Calculated properties

- Li3OCl in Pm-3m: r2SCAN+rVV10 η$_{Q}$(Li) 0.00, quadrupole coupling constant C$_{Q}$ of ⁷Li 0.615 MHz